{"formula": "gaseous TiCl3(OPh)", "case": "name: trichloro(phenoxo)titanium", "xc": "G0W0@ωB97X-D3(BJ)//ωB97X-D3(BJ)", "remark": "not checked against measurements", "vertical ionization energy from occupied level 13 (counted from the HOMO, degenerate levels as one) [eV]": 13.5, "vertical ionization energy from occupied level 14 (counted from the HOMO, degenerate levels as one) [eV]": 13.5, "vertical ionization energy from occupied level 15 (counted from the HOMO, degenerate levels as one) [eV]": 14.9, "vertical ionization energy from occupied level 16 (counted from the HOMO, degenerate levels as one) [eV]": 15.1, "vertical ionization energy from occupied level 17 (counted from the HOMO, degenerate levels as one) [eV]": 15.5, "vertical ionization energy from occupied level 18 (counted from the HOMO, degenerate levels as one) [eV]": 16.2}
{"formula": "gaseous WOCl4(OH2)", "case": "name: aquatetrachlorooxotungsten", "xc": "G0W0@ωB97X-D3(BJ)//ωB97X-D3(BJ)", "remark": "not checked against measurements", "vertical ionization energy from occupied level 13 (counted from the HOMO, degenerate levels as one) [eV]": 15.1, "vertical ionization energy from occupied level 14 (counted from the HOMO, degenerate levels as one) [eV]": 15.3, "vertical ionization energy from occupied level 15 (counted from the HOMO, degenerate levels as one) [eV]": 17.3, "vertical ionization energy from occupied level 16 (counted from the HOMO, degenerate levels as one) [eV]": 20.7, "vertical ionization energy from occupied level 17 (counted from the HOMO, degenerate levels as one) [eV]": 24.9, "vertical ionization energy from occupied level 18 (counted from the HOMO, degenerate levels as one) [eV]": 25.5}
{"formula": "gaseous GaMe(Me-amd)", "case": "name: (N,N'-dimethylacetamidinato)(methyl)gallium", "xc": "G0W0@ωB97X-D3(BJ)//ωB97X-D3(BJ)", "remark": "not checked against measurements", "vertical ionization energy from occupied level 13 (counted from the HOMO, degenerate levels as one) [eV]": 14.6, "vertical ionization energy from occupied level 14 (counted from the HOMO, degenerate levels as one) [eV]": 14.9, "vertical ionization energy from occupied level 15 (counted from the HOMO, degenerate levels as one) [eV]": 15.7, "vertical ionization energy from occupied level 16 (counted from the HOMO, degenerate levels as one) [eV]": 16.4, "vertical ionization energy from occupied level 17 (counted from the HOMO, degenerate levels as one) [eV]": 16.5, "vertical ionization energy from occupied level 18 (counted from the HOMO, degenerate levels as one) [eV]": 17.5}
{"formula": "gaseous HfCl2(NMe2)", "case": "name: dichloro(dimethylamido)hafnium", "xc": "G0W0@ωB97X-D3(BJ)//ωB97X-D3(BJ)", "remark": "not checked against measurements", "vertical ionization energy from occupied level 13 (counted from the HOMO, degenerate levels as one) [eV]": 16.4, "vertical ionization energy from occupied level 14 (counted from the HOMO, degenerate levels as one) [eV]": 20.5, "vertical ionization energy from occupied level 15 (counted from the HOMO, degenerate levels as one) [eV]": 23.5, "vertical ionization energy from occupied level 16 (counted from the HOMO, degenerate levels as one) [eV]": 24.3, "vertical ionization energy from occupied level 17 (counted from the HOMO, degenerate levels as one) [eV]": 27.8}
{"formula": "gaseous Cu(nacnac)(C2H4)", "case": "name: (N,N'-dimethyl-2,4-pentanediiminato)(ethylene)copper", "xc": "G0W0@ωB97X-D3(BJ)//ωB97X-D3(BJ)", "remark": "not checked against measurements", "vertical ionization energy from occupied level 13 (counted from the HOMO, degenerate levels as one) [eV]": 12.5, "vertical ionization energy from occupied level 14 (counted from the HOMO, degenerate levels as one) [eV]": 13.1, "vertical ionization energy from occupied level 15 (counted from the HOMO, degenerate levels as one) [eV]": 13.6, "vertical ionization energy from occupied level 16 (counted from the HOMO, degenerate levels as one) [eV]": 13.8, "vertical ionization energy from occupied level 17 (counted from the HOMO, degenerate levels as one) [eV]": 14.1, "vertical ionization energy from occupied level 18 (counted from the HOMO, degenerate levels as one) [eV]": 14.4}
{"formula": "gaseous Ge(SMe)4", "case": "name: tetrakis(methanethiolato)germane", "xc": "G0W0@ωB97X-D3(BJ)//ωB97X-D3(BJ)", "remark": "not checked against measurements", "vertical ionization energy from occupied level 13 (counted from the HOMO, degenerate levels as one) [eV]": 20.1, "vertical ionization energy from occupied level 14 (counted from the HOMO, degenerate levels as one) [eV]": 21.3, "vertical ionization energy from occupied level 15 (counted from the HOMO, degenerate levels as one) [eV]": 24.1, "vertical ionization energy from occupied level 16 (counted from the HOMO, degenerate levels as one) [eV]": 24.6}
{"formula": "gaseous Ru(MeCp)", "case": "name: (methylcyclopentadienyl)ruthenium", "xc": "G0W0@ωB97X-D3(BJ)//ωB97X-D3(BJ)", "remark": "not checked against measurements", "vertical ionization energy from occupied level 13 (counted from the HOMO, degenerate levels as one) [eV]": 13.8, "vertical ionization energy from occupied level 14 (counted from the HOMO, degenerate levels as one) [eV]": 14.4, "vertical ionization energy from occupied level 15 (counted from the HOMO, degenerate levels as one) [eV]": 14.5, "vertical ionization energy from occupied level 16 (counted from the HOMO, degenerate levels as one) [eV]": 16.5, "vertical ionization energy from occupied level 17 (counted from the HOMO, degenerate levels as one) [eV]": 17.4, "vertical ionization energy from occupied level 18 (counted from the HOMO, degenerate levels as one) [eV]": 17.8}
{"formula": "gaseous Si(CF3)3", "case": "name: tris(trifluoromethyl)silicon", "xc": "G0W0@ωB97X-D3(BJ)//ωB97X-D3(BJ)", "remark": "not checked against measurements", "vertical ionization energy from occupied level 13 (counted from the HOMO, degenerate levels as one) [eV]": 24.4, "vertical ionization energy from occupied level 14 (counted from the HOMO, degenerate levels as one) [eV]": 38.6, "vertical ionization energy from occupied level 16 (counted from the HOMO, degenerate levels as one) [eV]": 41.1}
{"formula": "gaseous Rh(CO)(PF3)", "case": "name: carbonyl(trifluorophosphine)rhodium", "xc": "G0W0@ωB97X-D3(BJ)//ωB97X-D3(BJ)", "remark": "not checked against measurements", "vertical ionization energy from occupied level 13 (counted from the HOMO, degenerate levels as one) [eV]": 16.0, "vertical ionization energy from occupied level 14 (counted from the HOMO, degenerate levels as one) [eV]": 17.2, "vertical ionization energy from occupied level 15 (counted from the HOMO, degenerate levels as one) [eV]": 18.4, "vertical ionization energy from occupied level 16 (counted from the HOMO, degenerate levels as one) [eV]": 19.0, "vertical ionization energy from occupied level 17 (counted from the HOMO, degenerate levels as one) [eV]": 19.1, "vertical ionization energy from occupied level 18 (counted from the HOMO, degenerate levels as one) [eV]": 22.3}
{"formula": "gaseous GaMe(iPr)", "case": "name: isopropyl(methyl)gallium", "xc": "G0W0@ωB97X-D3(BJ)//ωB97X-D3(BJ)", "remark": "not checked against measurements", "vertical ionization energy from occupied level 13 (counted from the HOMO, degenerate levels as one) [eV]": 22.3, "vertical ionization energy from occupied level 14 (counted from the HOMO, degenerate levels as one) [eV]": 24.8, "vertical ionization energy from occupied level 15 (counted from the HOMO, degenerate levels as one) [eV]": 25.2, "vertical ionization energy from occupied level 16 (counted from the HOMO, degenerate levels as one) [eV]": 25.5}
{"formula": "gaseous CHI2", "case": "name: diiodomethyl radical", "xc": "G0W0@ωB97X-D3(BJ)//ωB97X-D3(BJ)", "remark": "not checked against measurements", "vertical ionization energy from occupied level 13 (counted from the HOMO, degenerate levels as one) [eV]": 23.8, "vertical ionization energy from occupied level 14 (counted from the HOMO, degenerate levels as one) [eV]": 24.4}
{"formula": "gaseous Ta(SiH3)Cl4", "case": "name: tetrachloro(silyl)tantalum", "xc": "G0W0@ωB97X-D3(BJ)//ωB97X-D3(BJ)", "remark": "not checked against measurements", "vertical ionization energy from occupied level 13 (counted from the HOMO, degenerate levels as one) [eV]": 25.0, "vertical ionization energy from occupied level 14 (counted from the HOMO, degenerate levels as one) [eV]": 25.6}
{"formula": "gaseous NCO", "case": "name: the neutral radical of the isocyanato ligand", "xc": "G0W0@ωB97X-D3(BJ)//ωB97X-D3(BJ)", "remark": "not checked against measurements", "vertical ionization energy from occupied level 13 (counted from the HOMO, degenerate levels as one) [eV]": 35.5}
{"formula": "gaseous Pd(OH)(dmap)", "case": "name: (1-dimethylamino-2-propoxo)(hydroxo)palladium", "xc": "G0W0@ωB97X-D3(BJ)//ωB97X-D3(BJ)", "remark": "not checked against measurements", "vertical ionization energy from occupied level 13 (counted from the HOMO, degenerate levels as one) [eV]": 14.5, "vertical ionization energy from occupied level 14 (counted from the HOMO, degenerate levels as one) [eV]": 15.0, "vertical ionization energy from occupied level 15 (counted from the HOMO, degenerate levels as one) [eV]": 15.0, "vertical ionization energy from occupied level 16 (counted from the HOMO, degenerate levels as one) [eV]": 15.7, "vertical ionization energy from occupied level 17 (counted from the HOMO, degenerate levels as one) [eV]": 16.5, "vertical ionization energy from occupied level 18 (counted from the HOMO, degenerate levels as one) [eV]": 17.1}
{"formula": "gaseous As(NH2)(OtBu)2", "case": "name: aminobis(tert-butoxy)arsine", "xc": "G0W0@ωB97X-D3(BJ)//ωB97X-D3(BJ)", "vertical ionization energy from occupied level 13 (counted from the HOMO, degenerate levels as one) [eV]": 15.3, "vertical ionization energy from occupied level 14 (counted from the HOMO, degenerate levels as one) [eV]": 15.7, "vertical ionization energy from occupied level 15 (counted from the HOMO, degenerate levels as one) [eV]": 15.9, "vertical ionization energy from occupied level 16 (counted from the HOMO, degenerate levels as one) [eV]": 16.5, "vertical ionization energy from occupied level 17 (counted from the HOMO, degenerate levels as one) [eV]": 17.4, "vertical ionization energy from occupied level 18 (counted from the HOMO, degenerate levels as one) [eV]": 18.3}
{"formula": "gaseous Cr(PF3)", "case": "name: (trifluorophosphine)chromium", "xc": "G0W0@ωB97X-D3(BJ)//ωB97X-D3(BJ)", "remark": "not checked against measurements", "vertical ionization energy from occupied level 13 (counted from the HOMO, degenerate levels as one) [eV]": 40.2}